DFT results

r2SCAN+rVV10 run on mono-H-terminated Si(100)-(2×1) (one H bonded to each dimer atom), etch step (*Si)SiCl3 → *SiCl + SiCl2(g) (SiCl2 leaving; once the site has reacted with 2 HCl), 1.18 nm² supercell finished: new silicon–chlorine bond length in the product = 2.11 Å
HSE06 run on w-GaN:Sb with Sb at 33.3% of cation sites, zero stress, one Ga₃₂Sb₁₆N₄₈ special quasirandom structure (SQS) (remark: the same calculation in r2SCAN+rVV10 missed its lab check) finished: εxx^∞ (x ⊥ c) = 7.37, optical dielectric constant along the c-axis = 8.40